Simulation summary

GGA-PBEsol gives BaFe2S4 [P6322] (+1% uniaxial strain along [11-20]) a net spin moment of 0.00 μ_B/atom. LDA predicts that trigonal intermetallic Pt2NiCu3 [P-3m1, trigonal] has a net spin moment of 0.13 μ_B/atom. r2SCAN+rVV10 predicts that trigonal Mo3 S5 Se3 Ta1 [P3m1, trigonal] (remark: doubtful) has a net spin moment of 0.06 μ_B/atom. GGA-PBE gives CuAu-I-type platinum manganese a net spin moment of 0.00 μ_B/atom. LDA predicts that antiperovskite Fe3AlC has a net spin moment of 0.24 μ_B/atom. BLYP gives orthorhombic intermetallic FeCo3 [Cmmm, orthorhombic] a net spin moment of 1.85 μ_B/atom. r²SCAN predicts that trigonal B2 Co1 F1 O4 [P32, trigonal] has a net spin moment of 0.25 μ_B/atom. GGA-PBE predicts that Mn2NiZnAl4 [Pmmm] has a net spin moment of 0.56 μ_B/atom. GGA-PBE predicts that BaSrMgReO6 [F-43m] (+1.5% uniaxial strain along [001], other dimensions held) has a net spin moment of 0.10 μ_B/atom. Experimentally, MnCoGe (P63/mmc) has a saturation moment per atom of 0.92 μB (Ni2In type, approximate). r²SCAN gives hexagonal MnCoGe (manganese cobalt germanide) [P63/mmc, hexagonal] a net spin moment of 1.36 μ_B/atom. LDA (VWN) gives hexagonal intermetallic AlCo [P-6m2, hexagonal] a net spin moment of 0.26 μ_B/atom. GGA-PBE predicts that cubic ZnMn2Se4 (zinc manganese selenide) [Fd-3m, cubic] (-1.2% biaxial strain parallel to (001)) has a net spin moment of 1.13 μ_B/atom. WC predicts that Fe2P-type dimanganese phosphide [P-62m, hexagonal] (with the lattice vectors of Ru2P) has a net spin moment of 1.60 μ_B/atom. r²SCAN gives rhombohedral AuFeMn2O6 (gold iron manganese oxide) [R3, rhombohedral] a net spin moment of 0.10 μ_B/atom. LDA predicts that stannite-type Cu2CoSiS4 (pressurized to 10 GPa) has a net spin moment of 0.00 μ_B/atom. rSCAN gives rhombohedral chromium(III) fluoride [R-3c, rhombohedral] (in the ferromagnetic phase) a net spin moment of 0.75 μ_B/atom.